DFT results

| crystal | case | method | remark | result |
|---|---|---|---|---|
| Ge(100)-p(2×2) (clean, buckled dimers) | C atom (in C2H6N; bonded to 3 H and N; one of 2 alike) of reacted Ta(NMe2)5 (split into C8H24N4Ta (on Ge) and C2H6N (on Ge)), areal coverage of 0.78 per square nanometer | PBEsol ΔSCF on r²SCAN+rVV10 geometries | not checked against measurements; other products may be lower | core-level C 1s binding-energy shift relative to C bonded to 3 H and N in gaseous Ta(NMe2)5 -0.76 eV |
| bare Pt(111) | C atom (in C2H5; bonded to 3 H and C; one of 2 alike) of the adsorbed product of the step ZnEt* → Zn* + Et* (earlier: ZnEt2 dissociates at its bond to Et), coverage 0.94 per nm² | r²SCAN ΔSCF on r²SCAN+rVV10 geometries | not checked against measurements; the program warned about the relaxation's electronic state; the product may have lower forms | C 1s core-level shift vs. C bonded to 3 H and C in gaseous DEZ (adsorbate-free surface work function added) -0.91 eV; initial-state part of the C 1s shift (relative to C bonded to 3 H and C in gaseous ZnEt2, after adding the adsorbate-free surface's work function) 1.32 eV; final-state (screening) part of the C 1s shift (relative to C bonded to 3 H and C in gaseous ZnEt2, after adding the adsorbate-free surface's work function) -2.23 eV |
| bare RuAl(110) | C atom (in C14H17Ru; bonded to 2 C and Ru, and to Ru of the surface) of reacted Ru(EtCp)2 (split into C14H17Ru (on Al and Ru) and H (on Ru)), coverage 1.00 per nm² | RPBE ΔSCF on r²SCAN+rVV10 geometries | not checked against measurements; other products may be lower | core-level C 1s binding-energy shift (relative to C bonded to H, 2 C and Ru in gaseous Ru(EtCp)2, the higher in binding energy of 2 such, after adding the adsorbate-free surface's work function) -0.84 eV |
| GaN(10$\bar{1}$0) with one NH$_{2}$ on each surface Ga atom and one H on each surface N atom | C atom (in CH5GaN; bonded to 3 H and Ga) of the adsorbed product of the step N-GaMe2* + NH3 → N-GaMe(NH2)* + CH4 (earlier: GaMe3 binds at N-H and loses Me as CH4), areal coverage of 1.01 per square nanometer | PBEsol ΔSCF on r²SCAN+rVV10 geometries | not checked against measurements; the product may have lower forms | C 1s core-level shift relative to C bonded to 3 H and Ga in gas-phase GaMe3 -1.48 eV |
| (101) surface of α-cristobalite SiO$_{2}$ bearing 2.4 trimethylsiloxy and 2.4 OH groups per square nanometer | C atom (in a molecule with no bond to the surface; bonded to 3 H and N; C-N 1.45 Å; one of 7 alike) of intact adsorbed Sn(NMe2)4, areal coverage of 0.61 per square nanometer | PBEsol ΔSCF on r²SCAN+rVV10 geometries | not checked against measurements; one of several forms of this termination; at best metastable, as a reacted form is lower | C 1s CLS w.r.t. C coordinated to 3 H and 1 N in a free Sn(NMe2)4 molecule -0.55 eV |
| hydroxylated anatase TiO2(001), with 4.7 terminal OH per nm² | C atom (in C6H16N2Ti; bonded to 3 H and C; one of 2 alike) of the adsorbed product of the step O-H* + O-Ti(NEtMe)3* → (O)2Ti(NEtMe)2* + HNEtMe (earlier: Ti(NEtMe)4 binds at O-H and loses NEtMe as HNEtMe), coverage 0.78 per nm² | PBEsol ΔSCF on r²SCAN+rVV10 geometries | not checked against measurements; the real surface's full reconstruction is left out; the product may have lower forms | core-level C 1s binding-energy shift (relative to C bonded to 3 H and C in gaseous Ti(NEtMe)4) 0.27 eV |
| clean InP(110) surface | C atom (in C6H18HfN3; bonded to 3 H and N; one of 6 alike) of the adsorbed product of the step Hf(NMe2)4 → Hf(NMe2)3* + NMe2*, areal coverage of 0.68 per square nanometer | HSE06 ΔSCF on r²SCAN+rVV10 geometries | not checked against measurements; the product may have lower forms | carbon 1s core-electron binding-energy shift relative to C bonded to 3 H and N in gaseous Hf(NMe2)4, averaged over 8 such atoms -0.02 eV |
| clean (0001) surface of β-Si$_{3}$N$_{4}$ | C atom (bonded to 2 H, N and C; one of 6 alike) of intact adsorbed Ta(NtBu)(NEt2)3, areal coverage of 0.67 per square nanometer | HSE06 ΔSCF on r²SCAN+rVV10 geometries | not checked against measurements; the surface is metastable, as it has a lower form | core-level C 1s binding-energy shift (relative to C bonded to 2 H, N and C in gaseous Ta(NtBu)(NEt2)3, a mean over 6 such atoms) 0.84 eV |